Calculated properties

Q: What does HSE06 on r²SCAN geometries give for an O atom (bonded to 1 In, 1 Ga and 2 Zn at 1.84 to 2.14 Å) in InGaZnO₄ in the amorphous phase (defect-free, quenched sample 6) (remark: such values missed their lab check; a learned potential made the glass; the sign means little, as η is near 1)?
A: The quadrupole coupling C_Q of ¹⁷O is 2.52 MHz.

Task: estimate the DFT (r2SCAN) result for an O atom (bonded to 2 Ga and 1 Zn; 2.88 Å from the defect) at interstitial H (charge -1; as H on metal; nearest metals Zn at 1.6 Å, In at 2.0 Å, In at 3.3 Å, Ga at 3.4 Å and In at 3.6 Å) in a-In–Ga–Zn–O with cation ratio In:Ga:Zn = 2:2:1 (remark: such values missed their lab check; a learned potential made the glass; usually not the lowest form at this charge; includes a lasting rearrangement of the glass; the sign means little, as η is near 1).
Answer: quadrupole coupling C_Q of ¹⁷O 4.98 MHz and field-gradient asymmetry η 0.90

Q: What does HSE06 on r²SCAN geometries give for an O atom (bonded to 2 In and 2 Ga; 3.62 Å from the defect) at interstitial H (charge -1; as a hydroxyl; nearest metals Ga at 2.4 Å, Ga at 2.4 Å, Ga at 2.6 Å, In at 2.9 Å and In at 3.1 Å) in amorphous In-Ga mixed oxide with a molar In-to-Ga ratio of 1:1 (remark: such values missed their lab check; a learned potential made the glass; it may ionize in a larger cell; metals trap two of the electrons, and in HSE06 such forms are almost never as stable as charge +1; includes a lasting rearrangement of the glass)?
A: The quadrupole coupling C_Q of ¹⁷O is -0.66 MHz.

Task: estimate the DFT (r2SCAN) result for an O atom (bonded to 3 In at 2.07 to 2.20 Å) in a-In–Ga–Zn–O with cation ratio In:Ga:Zn = 5:1:6 (defect-free, quenched sample 2) (remark: such values missed their lab check; a learned potential made the glass; the sign means little, as η is near 1).
Answer: quadrupole coupling C_Q of ¹⁷O -2.98 MHz and field-gradient asymmetry η 0.95

Task: estimate the LAK on r²SCAN geometries result for an O atom (bonded to 1 In and 3 Zn; 3.53 Å from the defect) at interstitial H (charge +1; as a hydroxyl; nearest metals Zn at 2.1 Å, Zn at 2.4 Å, In at 2.6 Å, In at 2.7 Å and Zn at 2.7 Å) in amorphous In-Zn mixed oxide with a molar In-to-Zn ratio of 1:3 (remark: such values missed their lab check; a learned potential made the glass; includes a lasting rearrangement of the glass; the sign means little, as η is near 1).
Answer: quadrupole coupling C_Q of ¹⁷O 1.44 MHz

Q: What does DFT (r2SCAN) give for an O atom (bonded to 1 In and 3 Zn; 3.45 Å from the defect) at interstitial H (charge -1; as H on metal; nearest metals Zn at 1.7 Å, Zn at 1.7 Å, Zn at 1.8 Å, Zn at 2.8 Å and In at 3.2 Å) in amorphous In-Zn mixed oxide with a molar In-to-Zn ratio of 1:2 (remark: such values missed their lab check; a learned potential made the glass; it may ionize in a larger cell; usually not the lowest form at this charge)?
A: The quadrupole coupling C_Q of ¹⁷O is -2.04 MHz and the field-gradient asymmetry η is 0.59.

Q: What does HSE06 on r²SCAN geometries give for an O atom (bonded to 2 In and 1 Ga; to 3 In and 1 Ga without the defect; 3.71 Å from the defect) at interstitial H (charge -1; as a hydroxyl; nearest metals In at 2.5 Å, In at 2.7 Å, In at 2.7 Å, In at 2.7 Å and In at 2.8 Å) in amorphous In-Ga mixed oxide with a molar In-to-Ga ratio of 3:1 (remark: such values missed their lab check; a learned potential made the glass; it may ionize in a larger cell; metals trap two of the electrons, and in HSE06 such forms are almost never as stable as charge +1)?
A: The quadrupole coupling C_Q of ¹⁷O is 3.37 MHz.

Q: What does LAK on r²SCAN geometries give for an O atom (bonded to 3 Ga; 2.90 Å from the defect) at interstitial H (charge +1; as a hydroxyl; nearest metals Ga at 2.3 Å, Zn at 2.4 Å, Ga at 3.3 Å, Zn at 3.3 Å and Zn at 3.4 Å) in a-In–Ga–Zn–O with cation ratio In:Ga:Zn = 1:3:2 (remark: such values missed their lab check; a learned potential made the glass)?
A: The quadrupole coupling C_Q of ¹⁷O is 5.09 MHz.

Task: estimate the DFT (r2SCAN) result for an O atom (bonded to 1 Ga and 3 Zn; 3.54 Å from the defect) at an O vacancy (charge +2; the missing O was bonded to 1 Ga and 3 Zn; nearest metals Ga at 2.1 Å, Zn at 2.4 Å, Zn at 2.4 Å, Zn at 2.6 Å and Zn at 2.9 Å) in a-In–Ga–Zn–O with cation ratio In:Ga:Zn = 1:3:6 (remark: such values missed their lab check; a learned potential made the glass; includes a lasting rearrangement of the glass).
Answer: quadrupole coupling C_Q of ¹⁷O 3.36 MHz and field-gradient asymmetry η 0.76

Task: estimate the DFT (r2SCAN) result for an O atom (bonded to 1 In, 1 Ga and 1 Zn at 1.80 to 2.08 Å) in a-In–Ga–Zn–O with cation ratio In:Ga:Zn = 4:2:3 (defect-free, quenched sample 2) (remark: such values missed their lab check; a learned potential made the glass).
Answer: quadrupole coupling C_Q of ¹⁷O 4.23 MHz and field-gradient asymmetry η 0.29

Q: What does LAK on r²SCAN geometries give for an O atom (bonded to 1 In, 1 Ga and 1 Zn; 2.94 Å from the defect) at an O vacancy (charge 0; the missing O was bonded to 2 In and 2 Zn; nearest metals Zn at 1.6 Å, In at 1.9 Å, In at 2.2 Å, Zn at 2.4 Å and In at 3.5 Å) in a-In–Ga–Zn–O with cation ratio In:Ga:Zn = 2:1:1 (remark: such values missed their lab check; a learned potential made the glass)?
A: The quadrupole coupling C_Q of ¹⁷O is 4.44 MHz.

Task: estimate the r²SCAN with semicore states result for an O atom (bonded to 4 In at 2.10 to 2.21 Å) (the higher in coupling of 2 such) in In₂O₃ in the amorphous phase (defect-free, quenched sample 4) (remark: such values missed their lab check; a learned potential made the glass).
Answer: quadrupole coupling C_Q of ¹⁷O -1.21 MHz

Task: estimate the HSE06 on r²SCAN geometries result for an O atom (bonded to 3 In and 1 Zn; 3.01 Å from the defect) at an O vacancy (charge 0; the missing O was bonded to 3 In; nearest metals In at 1.9 Å, In at 2.5 Å, In at 2.5 Å, In at 3.1 Å and In at 3.3 Å) in amorphous In-Zn mixed oxide with a molar In-to-Zn ratio of 5:1 (remark: such values missed their lab check; a learned potential made the glass; it may ionize in a larger cell).
Answer: quadrupole coupling C_Q of ¹⁷O -2.87 MHz

Task: estimate the DFT (r2SCAN) result for an O atom (bonded to 3 In and 1 Zn; 3.27 Å from the defect) at an O vacancy holding one H (charge +1; as H on metal; the missing O was bonded to 3 In; nearest metals In at 2.1 Å, In at 2.3 Å, In at 2.4 Å, In at 2.9 Å and Zn at 3.2 Å) in a-In–Ga–Zn–O with cation ratio In:Ga:Zn = 10:1:1 (remark: such values missed their lab check; a learned potential made the glass).
Answer: quadrupole coupling C_Q of ¹⁷O -2.89 MHz and field-gradient asymmetry η 0.53

Q: What does LAK on r²SCAN geometries give for an O atom (bonded to 2 In and 1 Ga at 1.88 to 2.15 Å) in amorphous In-Ga-Zn oxide (In:Ga:Zn = 2:1:2) (defect-free, quenched sample 1) (remark: such values missed their lab check; a learned potential made the glass)?
A: The quadrupole coupling C_Q of ¹⁷O is 3.76 MHz.

Task: estimate the DFT (r2SCAN) result for an O atom (bonded to 1 In, 1 Ga and 1 Zn; 2.98 Å from the defect) at an O vacancy (charge 0; the missing O was bonded to 1 In, 2 Ga and 1 Zn; nearest metals Ga at 1.6 Å, In at 1.7 Å, Ga at 2.1 Å, Zn at 2.5 Å and Zn at 3.6 Å) in a-In–Ga–Zn–O with cation ratio In:Ga:Zn = 1:2:1 (remark: such values missed their lab check; a learned potential made the glass).
Answer: quadrupole coupling C_Q of ¹⁷O 5.05 MHz and field-gradient asymmetry η 0.30